DFT results

B2CoLa2NiRh4 (I4/mmm) by PBEsol -> stiffness matrix element C13 110.3 GPa, stiffness matrix element C33 285.3 GPa, stiffness matrix element C44 52.51 GPa, maximum site-projected spin moment 0.457 μ_B, polycrystalline Poisson's ratio ν (Hill average) 0.332, longitudinal wave velocity of the polycrystalline aggregate 5.260 km s⁻¹
As2Li2MgZn (P-4m2) by BLYP -> stiffness matrix element C13 25.94 GPa, stiffness matrix element C33 98.29 GPa, stiffness matrix element C44 40.86 GPa, polycrystalline Poisson's ratio ν (Hill average) 0.192, longitudinal wave velocity of the polycrystalline aggregate 5.366 km s⁻¹, isotropic aggregate VS 3.314 km s⁻¹
AgIn2Sr (R3m) by PBEsol -> stiffness matrix element C13 27.83 GPa, stiffness matrix element C33 44.99 GPa, stiffness matrix element C44 19.43 GPa, ħω_p (directional average) 4.853 eV, in-plane Drude plasma frequency 5.207 eV, bare c-axis plasma frequency ωp,c 4.053 eV
VNi (P4/mmm) by PBEsol -> stiffness matrix element C13 161.7 GPa, stiffness matrix element C33 375.5 GPa, stiffness matrix element C44 147.2 GPa, polycrystalline Poisson's ratio ν (Hill average) 0.316, longitudinal wave velocity of the polycrystalline aggregate 6.685 km s⁻¹, isotropic aggregate VS 3.468 km s⁻¹
CaO8Re2 (P-3m1) by rVV10 -> stiffness matrix element C13 17.06 GPa, stiffness matrix element C33 17.28 GPa, stiffness matrix element C44 24.25 GPa, polycrystalline Poisson's ratio ν (Hill average) 0.236
Al2CuSc (P4/mmm) by PBEsol -> stiffness matrix element C13 65.29 GPa, stiffness matrix element C33 156.3 GPa, stiffness matrix element C44 83.75 GPa, polycrystalline Poisson's ratio ν (Hill average) 0.228, longitudinal wave velocity of the polycrystalline aggregate 6.606 km s⁻¹, isotropic aggregate VS 3.921 km s⁻¹
La3S6Sc (P3m1) by PBEsol -> stiffness matrix element C13 55.28 GPa, stiffness matrix element C33 66.67 GPa, stiffness matrix element C44 41.98 GPa, polycrystalline Poisson's ratio ν (Hill average) 0.390, longitudinal wave velocity of the polycrystalline aggregate 4.400 km s⁻¹, isotropic aggregate VS 1.868 km s⁻¹
CdMgTe4Zn2 (I-42m) by PBEsol -> stiffness matrix element C13 36.64 GPa, stiffness matrix element C33 61.36 GPa, stiffness matrix element C44 22.43 GPa, polycrystalline Poisson's ratio ν (Hill average) 0.328, longitudinal wave velocity of the polycrystalline aggregate 3.558 km s⁻¹, isotropic aggregate VS 1.801 km s⁻¹
AlH5Na2 (P4/mmm) by PBEsol -> stiffness matrix element C13 9.36 GPa, stiffness matrix element C33 89.14 GPa, stiffness matrix element C44 2.11 GPa, polycrystalline Poisson's ratio ν (Hill average) 0.344
BrF4Li (I-4) by PBEsol -> stiffness matrix element C13 6.60 GPa, stiffness matrix element C33 7.97 GPa, stiffness matrix element C44 3.11 GPa, polycrystalline Poisson's ratio ν (Hill average) 0.280, longitudinal wave velocity of the polycrystalline aggregate 2.235 km s⁻¹, isotropic aggregate VS 1.235 km s⁻¹
CrSi2 (P4/mmm) by HSE06 (remark: not the ground state) -> stiffness matrix element C13 88.68 GPa, stiffness matrix element C33 352.3 GPa, stiffness matrix element C44 133.1 GPa, maximum site-projected spin moment 2.091 μ_B, polycrystalline Poisson's ratio ν (Hill average) 0.212, longitudinal wave velocity of the polycrystalline aggregate 8.222 km s⁻¹ [expt.: CrSi2 (P6222): Poisson's ratio 0.18]
CdNaP (P63/mmc) by PBEsol -> stiffness matrix element C13 16.02 GPa, stiffness matrix element C33 23.39 GPa, stiffness matrix element C44 15.22 GPa, polycrystalline Poisson's ratio ν (Hill average) 0.266, longitudinal wave velocity of the polycrystalline aggregate 3.885 km s⁻¹, isotropic aggregate VS 2.193 km s⁻¹
CInOY (R-3m) by PBEsol -> stiffness matrix element C13 83.13 GPa, stiffness matrix element C33 216.6 GPa, stiffness matrix element C44 54.25 GPa, polycrystalline Poisson's ratio ν (Hill average) 0.271, longitudinal wave velocity of the polycrystalline aggregate 6.129 km s⁻¹, isotropic aggregate VS 3.433 km s⁻¹
CGa2O (I-42d) by PBEsol -> stiffness matrix element C13 117.8 GPa, stiffness matrix element C33 240.9 GPa, stiffness matrix element C44 109.5 GPa, polycrystalline Poisson's ratio ν (Hill average) 0.285, longitudinal wave velocity of the polycrystalline aggregate 6.641 km s⁻¹, isotropic aggregate VS 3.639 km s⁻¹
Ni3Sb (I4/mmm) by HSE06 -> stiffness matrix element C13 183.0 GPa, stiffness matrix element C33 207.6 GPa, stiffness matrix element C44 87.39 GPa, polycrystalline Poisson's ratio ν (Hill average) 0.394, longitudinal wave velocity of the polycrystalline aggregate 4.961 km s⁻¹, isotropic aggregate VS 2.079 km s⁻¹
CuIr2Ti (P4/mmm) by PBEsol -> stiffness matrix element C13 217.2 GPa, stiffness matrix element C33 343.7 GPa, stiffness matrix element C44 145.3 GPa, ħω_p (directional average) 4.508 eV, in-plane Drude plasma frequency 4.949 eV, bare c-axis plasma frequency ωp,c 3.464 eV
Be2CdTe6Zn3 (P3m1) by PBEsol -> stiffness matrix element C13 30.01 GPa, stiffness matrix element C33 103.1 GPa, stiffness matrix element C44 21.61 GPa, polycrystalline Poisson's ratio ν (Hill average) 0.291, longitudinal wave velocity of the polycrystalline aggregate 3.861 km s⁻¹, isotropic aggregate VS 2.096 km s⁻¹
GaHfMo (I4mm) by PBEsol -> stiffness matrix element C13 116.6 GPa, stiffness matrix element C33 249.1 GPa, stiffness matrix element C44 67.72 GPa, ħω_p (directional average) 3.409 eV, in-plane Drude plasma frequency 2.701 eV, bare c-axis plasma frequency ωp,c 4.502 eV
BeCdGe2P4 (I-4) by r2SCAN -> stiffness matrix element C13 58.12 GPa, stiffness matrix element C33 132.9 GPa, stiffness matrix element C44 65.30 GPa, polycrystalline Poisson's ratio ν (Hill average) 0.240, longitudinal wave velocity of the polycrystalline aggregate 6.079 km s⁻¹, isotropic aggregate VS 3.557 km s⁻¹
ordered InP0.4As0.6 (I-4m2) by r2SCAN -> stiffness matrix element C13 48.36 GPa, stiffness matrix element C33 88.51 GPa, stiffness matrix element C44 41.32 GPa, polycrystalline Poisson's ratio ν (Hill average) 0.285, Vickers hardness predicted by an empirical model 4.701 GPa, longitudinal wave velocity of the polycrystalline aggregate 4.449 km s⁻¹
CaSb2HfO6 (R3) by r2SCAN (remark: doubtful) -> stiffness matrix element C13 37.29 GPa, stiffness matrix element C33 70.65 GPa, stiffness matrix element C44 18.31 GPa, polycrystalline Poisson's ratio ν (Hill average) 0.333, longitudinal wave velocity of the polycrystalline aggregate 4.253 km s⁻¹, isotropic aggregate VS 2.127 km s⁻¹
GePt2SiTi2 (P-4m2) by PBEsol -> stiffness matrix element C13 144.0 GPa, stiffness matrix element C33 235.8 GPa, stiffness matrix element C44 91.12 GPa, polycrystalline Poisson's ratio ν (Hill average) 0.325, longitudinal wave velocity of the polycrystalline aggregate 5.273 km s⁻¹, isotropic aggregate VS 2.686 km s⁻¹
ZnSiN2 (R3m) by optB88-vdW -> stiffness matrix element C13 81.98 GPa, stiffness matrix element C33 361.1 GPa, stiffness matrix element C44 70.85 GPa, polycrystalline Poisson's ratio ν (Hill average) 0.280, longitudinal wave velocity of the polycrystalline aggregate 7.794 km s⁻¹, isotropic aggregate VS 4.308 km s⁻¹
BaCdOPo (P63mc) by vdW-DF2 -> stiffness matrix element C13 22.09 GPa, stiffness matrix element C33 49.07 GPa, stiffness matrix element C44 15.44 GPa, polycrystalline Poisson's ratio ν (Hill average) 0.310, longitudinal wave velocity of the polycrystalline aggregate 3.064 km s⁻¹, isotropic aggregate VS 1.608 km s⁻¹
CaHgI2 (R-3m) by rev-vdW-DF2 -> stiffness matrix element C13 4.60 GPa, stiffness matrix element C33 12.31 GPa, stiffness matrix element C44 4.36 GPa, polycrystalline Poisson's ratio ν (Hill average) 0.242, longitudinal wave velocity of the polycrystalline aggregate 1.891 km s⁻¹, isotropic aggregate VS 1.103 km s⁻¹
InLiTe2 (P-3m1) by HSE06 -> stiffness matrix element C13 16.40 GPa, stiffness matrix element C33 51.40 GPa, stiffness matrix element C44 8.25 GPa, polycrystalline Poisson's ratio ν (Hill average) 0.323, longitudinal wave velocity of the polycrystalline aggregate 3.027 km s⁻¹, isotropic aggregate VS 1.546 km s⁻¹
Rb2InBiI6 (R3) by r2SCAN -> stiffness matrix element C13 9.95 GPa, stiffness matrix element C33 11.78 GPa, stiffness matrix element C44 7.08 GPa, polycrystalline Poisson's ratio ν (Hill average) 0.341, longitudinal wave velocity of the polycrystalline aggregate 2.029 km s⁻¹, isotropic aggregate VS 0.996 km s⁻¹
GaLiS4Zn2 (I-42m) by PBEsol -> stiffness matrix element C13 52.24 GPa, stiffness matrix element C33 86.54 GPa, stiffness matrix element C44 40.06 GPa, polycrystalline Poisson's ratio ν (Hill average) 0.304, longitudinal wave velocity of the polycrystalline aggregate 5.270 km s⁻¹, isotropic aggregate VS 2.797 km s⁻¹
VReP2 (P-3m1) by PBEsol -> stiffness matrix element C13 180.0 GPa, stiffness matrix element C33 460.7 GPa, stiffness matrix element C44 238.0 GPa, ħω_p (directional average) 4.775 eV, in-plane Drude plasma frequency 4.601 eV, bare c-axis plasma frequency ωp,c 5.104 eV
MgMnNi2C (P4/mmm) by PBEsol (remark: not the ground state) -> stiffness matrix element C13 82.86 GPa, stiffness matrix element C33 440.0 GPa, stiffness matrix element C44 81.86 GPa, maximum site-projected spin moment 1.473 μ_B, polycrystalline Poisson's ratio ν (Hill average) 0.283, longitudinal wave velocity of the polycrystalline aggregate 7.007 km s⁻¹
As2Na4Zn (R-3m) by PBEsol -> stiffness matrix element C13 9.15 GPa, stiffness matrix element C33 56.35 GPa, stiffness matrix element C44 4.82 GPa, polycrystalline Poisson's ratio ν (Hill average) 0.297, longitudinal wave velocity of the polycrystalline aggregate 3.674 km s⁻¹, isotropic aggregate VS 1.974 km s⁻¹
KLuTe2 (R-3m) by PBEsol -> stiffness matrix element C13 18.78 GPa, stiffness matrix element C33 50.43 GPa, stiffness matrix element C44 20.91 GPa, polycrystalline Poisson's ratio ν (Hill average) 0.241, longitudinal wave velocity of the polycrystalline aggregate 3.122 km s⁻¹, isotropic aggregate VS 1.824 km s⁻¹